Computed values

compound  system  theory  remark  net unpaired spin inside the atomic Voronoi polyhedron [electrons]  integrated s spin density inside the atomic PAW sphere [electrons]  local p-channel spin population (PAW-sphere projection) [electrons]  d-orbital spin population in the atom's PAW sphere [electrons]
diamond cubic Si  rhodium interstitial, charge 0, spin 1/2, about C2v symmetry, nucleus: Si with 4 Si at 2.34 to 2.39 Å and 1 Rh at 2.50 Å, 2.5 Å from the atom with the most spin, mean of 2 alike  HSE06  sensitive to the k-mesh  0.049  0.002  0.024  -0.001